Calculated properties

We ran rev-vdW-DF2//r2SCAN+rVV10 on the reaction Mn* + 2 Cl* + 2 H(Me2amd)(g) → Mn vacancy + Mn(Me2amd)2(g) + 2 HCl(g) (Me2amd = N,N'-dimethylacetamidinate) at a top Mn atom (originally bonded to 5 Cl) on (10-14) surface of MnCl2 (periodic surface cell, 1.58 nm² in area) (remark: r2SCAN+rVV10 missed its lab check on which materials etch) and found that its overall reaction energy per removed atom is 3.32 eV.
We ran rev-vdW-DF2//r2SCAN+rVV10 on the reaction Hf* + 4 F* + 4 HNMe2(g) → Hf vacancy + Hf(NMe2)4(g) + 4 HF(g) at a top Hf atom (originally bonded to 6 F) on HfOF2 in the amorphous phase (periodic surface cell, 1.39 nm² in area) (remark: r2SCAN+rVV10 missed its lab check on which materials etch; one site of one small amorphous model) and found that its overall reaction energy per removed atom is 6.81 eV.
We ran rev-vdW-DF2//r2SCAN+rVV10 on the reaction Mg* + 2 Cl* + Hdmae(g) → Mg vacancy + MgCl(dmae)(g) + HCl(g) (dmae = 2-dimethylaminoethoxide) at a top Mg atom (originally bonded to 5 Cl) on (10-14) surface of MgCl2 (periodic surface cell, 1.56 nm² in area) (remark: r2SCAN+rVV10 missed its lab check on which materials etch) and found that its overall reaction energy per removed atom is 3.05 eV.
We ran HSE06-D3(BJ)//r2SCAN+rVV10 on the reaction Cr* + 3 F* + 2 SiCl4(g) → Cr vacancy + CrFCl2(g) + 2 SiFCl3(g) at a top Cr atom (originally bonded to 5 F) on fivefold-coordinated site on CrF3(01-12) (periodic surface cell, 1.27 nm² in area) (remark: r2SCAN+rVV10 missed its lab check on which materials etch; includes a rearrangement of the surface) and found that its overall reaction energy per removed atom is 4.65 eV.
When the reaction Zr* + 4 F* + 2 CH4(g) → Zr vacancy + ZrF2(CH3)2(g) + 2 HF(g) at a top Zr atom (originally bonded to 6 F; already out on the surface, 6.4 Å from its lattice site) on fluorine-terminated m-ZrO2(-111) with a F surface density of 18.0 nm⁻² (reconstructed surface, 1.33 nm² cell) is calculated with RPBE//r2SCAN+rVV10 (remark: r2SCAN+rVV10 missed its lab check on which materials etch; the surface has many rebuilt forms, and lower ones may exist; the surface is metastable, as it has a lower form), the overall reaction energy per removed atom is 5.65 eV.
When the reaction Zr* + 4 F* + 3 CH3OH(g) → Zr vacancy + ZrF(OCH3)3(g) + 3 HF(g) at a top Zr atom (originally bonded to 6 F) on amorphous ZrF4 (1.39 nm² cell) is calculated with rev-vdW-DF2//r2SCAN+rVV10 (remark: r2SCAN+rVV10 missed its lab check on which materials etch; one site of one small amorphous model), the overall reaction energy per removed atom is 3.65 eV.
We ran ωB97M-V//r2SCAN+rVV10 on the reaction Sn* + 4 F* + H(Me2amd)(g) → Sn vacancy + SnF3(Me2amd)(g) + HF(g) (Me2amd = N,N'-dimethylacetamidinate) at a top Sn atom (originally bonded to 5 O and 1 F) on rutile SnO2(110) fluorinated to a coverage of 9.3 F atoms/nm² (periodic surface cell, 1.29 nm² in area) (remark: r2SCAN+rVV10 missed its lab check on which materials etch; sensitive to the slab's thickness) and found that its overall reaction energy per removed atom is 5.34 eV.
We ran rev-vdW-DF2//r2SCAN+rVV10 on the etch reaction CoCl2(s) + 2 H2O(g) → Co(OH)2(g) + 2 HCl(g) of periodic bulk crystal of CoCl2 in R-3m (remark: only r2SCAN+rVV10 has a lab check's verdict) and found that its overall reaction energy per removed atom is 3.40 eV.
When the etch reaction CuCl2(s) + CF3COOH(g) → CuCl(CF3COO)(g) + HCl(g) of bulk CuCl2 in C2/m is calculated with rev-vdW-DF2//r2SCAN+rVV10 (remark: only r2SCAN+rVV10 has a lab check's verdict), the overall reaction energy per removed atom is 1.80 eV.
When the etch reaction FeCl2(s) + CH3CN(g) → FeCl2(CH3CN)(g) of bulk FeCl2 in C2/m is calculated with RPBE//r2SCAN+rVV10 (remark: only r2SCAN+rVV10 has a lab check's verdict), the overall reaction energy per removed atom is -0.06 eV.
We ran rev-vdW-DF2//r2SCAN+rVV10 on the etch reaction CaF2(s) + pyridine(g) → CaF2(py)(g) (py = pyridine) of periodic bulk crystal of CaF2 in Fm-3m (remark: only r2SCAN+rVV10 has a lab check's verdict) and found that its overall reaction energy per removed atom is 3.08 eV.
When the reaction Ga* + 3 F* + 2 CH3OH(g) → GaF(OCH3)2(g) + 2 HF(g) at the added Ga atom (originally bonded to 6 F) on (01-12) GaF3 with one additional GaF3 unit (periodic surface cell, 2.01 nm² in area) is calculated with rev-vdW-DF2//r2SCAN+rVV10 (remark: r2SCAN+rVV10 missed its lab check on which materials etch), the overall reaction energy per removed atom is 2.57 eV.
We ran r2SCAN+rVV10 on the reaction Al* + 3 F* + THF(g) → Al vacancy + AlF3(THF)(g) at a top Al atom (originally bonded to 3 F and 3 O) on fluorinated α-Al2O3(0001), with 10.2 F per nm² (in a rebuilt form of the surface, 1.37 nm² cell) (remark: not checked against measurements; the surface has many rebuilt forms, and lower ones may exist) and found that its overall reaction energy per removed atom is 2.99 eV.
When the reaction Sc* + 3 F* + 2 CF3COOH(g) → Sc vacancy + ScF(CF3COO)2(g) + 2 HF(g) at a top Sc atom (originally bonded to 5 F) on fivefold-coordinated site on ScF3(100) (periodic surface cell, 1.62 nm² in area) is calculated with ωB97M-V//r2SCAN+rVV10 (remark: r2SCAN+rVV10 missed its lab check on which materials etch; includes a rearrangement of the surface; the vacancy's form may be peculiar to r2SCAN+rVV10), the overall reaction energy per removed atom is 5.00 eV.
We ran r2SCAN+rVV10 on the reaction Sr* + 2 F* + 2 SiBr4(g) → Sr vacancy + SrBr2(g) + 2 SiFBr3(g) at a top Sr atom (originally bonded to 7 F) on SrF2(111) (1.29 nm² cell) (remark: this method missed its lab check on which materials etch) and found that its overall reaction energy per removed atom is 4.88 eV.
We ran RPBE//r2SCAN+rVV10 on the reaction La* + 3 Cl* + 2 Htfac(g) → La vacancy + LaCl(tfac)2(g) + 2 HCl(g) (tfac = trifluoroacetylacetonate) at a top La atom (originally bonded to 8 Cl) on (10-10) surface of LaCl3 (periodic surface cell, 1.96 nm² in area) (remark: r2SCAN+rVV10 missed its lab check on which materials etch) and found that its overall reaction energy per removed atom is 1.67 eV.
We ran rev-vdW-DF2//r2SCAN+rVV10 on the reaction Zn* + 2 F* + HBr(g) → ZnFBr(g) + HF(g) at the added Zn atom (originally bonded to 5 F) on ZnF2(110) with one added ZnF2 unit (1.65 nm² cell) (remark: r2SCAN+rVV10 missed its lab check on which materials etch) and found that its overall reaction energy per removed atom is 1.01 eV.
When the reaction Li* + F* + 2 PEt3(g) → Li vacancy + LiF(PEt3)2(g) at a top Li atom (originally bonded to 5 F) on (100) surface of LiF (periodic surface cell, 1.18 nm² in area) is calculated with ωB97M-V//r2SCAN+rVV10 (remark: not checked against measurements), the overall reaction energy per removed atom is 2.66 eV.
We ran r2SCAN+rVV10 on the reaction Hf* + 4 F* + 3 Al(CH3)3(g) → Hf vacancy + HfF(CH3)3(g) + 3 AlF(CH3)2(g) at a top Hf atom (originally bonded to 6 F) on (-111) surface of HfF4 (periodic surface cell, 1.78 nm² in area) (remark: this method missed its lab check on which materials etch) and found that its overall reaction energy per removed atom is 3.69 eV.
When the reaction Sn* + 4 F* + 2 CF3COOH(g) → Sn vacancy + SnF2(CF3COO)2(g) + 2 HF(g) at a top Sn atom (originally bonded to 6 F) on (001) surface of SnF4 (periodic surface cell, 1.65 nm² in area) is calculated with HSE06-D3(BJ)//r2SCAN+rVV10 (remark: r2SCAN+rVV10 missed its lab check on which materials etch), the overall reaction energy per removed atom is 3.82 eV.
We ran rev-vdW-DF2//r2SCAN+rVV10 on the reaction Mg* + 2 F* + 2 NMe3(g) → Mg vacancy + MgF2(NMe3)2(g) at a top Mg atom (originally bonded to 5 F) on (110) surface of MgF2 (periodic surface cell, 1.58 nm² in area) (remark: not checked against measurements) and found that its overall reaction energy per removed atom is 3.14 eV.
We ran ωB97M-V//r2SCAN+rVV10 on the etch reaction PbF2(s) + HI(g) → PbFI(g) + HF(g) of periodic bulk crystal of PbF2 in Fm-3m (remark: only r2SCAN+rVV10 has a lab check's verdict) and found that its overall reaction energy per removed atom is 1.90 eV.
We ran HSE06-D3(BJ)//r2SCAN+rVV10 on the reaction Al* + 3 F* + 2 CH4(g) → Al vacancy + AlF(CH3)2(g) + 2 HF(g) at a top Al atom (originally bonded to 6 F) on six-coordinate site of α-AlF3(01-12) (periodic surface cell, 1.92 nm² in area) (remark: r2SCAN+rVV10 missed its lab check on which materials etch) and found that its overall reaction energy per removed atom is 8.84 eV.
We ran rev-vdW-DF2//r2SCAN+rVV10 on the reaction Hf* + 4 Cl* + 3 CH3SH(g) → Hf vacancy + HfCl(SCH3)3(g) + 3 HCl(g) at a top Hf atom (originally bonded to 4 O and 3 Cl) on chlorinated m-HfO2(-111), Cl areal density 9.2 × 10¹⁴ cm⁻² (periodic surface cell, 1.31 nm² in area) (remark: r2SCAN+rVV10 missed its lab check on which materials etch; includes the strain of a crowded layer; may include a rearrangement of the surface) and found that its overall reaction energy per removed atom is 2.75 eV.